Simulation summary

We ran r2SCAN+U on Rb2KPuCl6 (P21/c) and found that its field gradient Vzz (Rb) is -1.82 ×10²¹ V/m², its field gradient's asymmetry (Rb) is 0.79, its quadrupole coupling size (Rb) is 5.86 MHz, its highest NQR line (Rb) is 3.22 MHz, its field gradient Vzz (K) is 0.44 ×10²¹ V/m² and its field gradient's asymmetry (K) is 0.75. We ran DFT-r2SCAN on the Fe-Co-Pt compound FeCoPt (P6_3/mmc) and found that its field gradient Vzz (Fe) is 5.53 ×10²¹ V/m², its field gradient's asymmetry (Fe) is 0.00, its field gradient Vzz (Co) is 9.05 ×10²¹ V/m², its field gradient's asymmetry (Co) is 0.00, its quadrupole coupling size (Co) is 91.9 MHz and its highest NQR line (Co) is 19.7 MHz. We ran r2SCAN+rVV10 on potassium chromium plutonium sulfide (K3CrPu3S8) (R-3m) and found that its field gradient Vzz (K) is -2.19 ×10²¹ V/m², its field gradient's asymmetry (K) is 0.07, its quadrupole coupling size (K) is 3.19 MHz, its highest NQR line (K) is 1.60 MHz, its field gradient Vzz (Cr) is -0.50 ×10²¹ V/m² and its field gradient's asymmetry (Cr) is 0.00. We ran DFT-r2SCAN on VTe4O12 (P1) and found that its field gradient Vzz (V) is 4.48 ×10²¹ V/m², its field gradient's asymmetry (V) is 0.95, its quadrupole coupling size (V) is 5.64 MHz and its highest NQR line (V) is 1.09 MHz. We ran DFT-r2SCAN on Y(CN2)F (Cmcm) and found that its field gradient Vzz (Y) is -8.87 ×10²¹ V/m², its field gradient's asymmetry (Y) is 0.79, its field gradient Vzz (C) is -4.35 ×10²¹ V/m², its field gradient's asymmetry (C) is 0.04, its field gradient Vzz (N) is 1.41 ×10²¹ V/m² and its field gradient's asymmetry (N) is 0.35. We ran r2SCAN+rVV10 on C5H12CuIN2S (P-1) and found that its field gradient Vzz (Cu) is -3.38 ×10²¹ V/m², its field gradient's asymmetry (Cu) is 0.20, its quadrupole coupling size (Cu) is 18.0 MHz, its highest NQR line (Cu) is 9.05 MHz, its field gradient Vzz (S) is 21.1 ×10²¹ V/m² and its field gradient's asymmetry (S) is 0.19. We ran DFT-r2SCAN on magnesium palladium copper boride (Mg2Pd4Cu2B) (I4/mmm) and found that its field gradient Vzz (B) is 0.45 ×10²¹ V/m², its field gradient's asymmetry (B) is 0.00, its quadrupole coupling size (B) is 0.438 MHz and its highest NQR line (B) is 0.219 MHz. When BaInNpO6 (P-31c) is calculated with DFT-r2SCAN, the field gradient Vzz (Ba) is -6.67 ×10²¹ V/m², the field gradient's asymmetry (Ba) is 0.00, the quadrupole coupling size (Ba) is 38.1 MHz, the highest NQR line (Ba) is 19.0 MHz, the field gradient Vzz (In) is 3.42 ×10²¹ V/m² and the field gradient's asymmetry (In) is 0.00.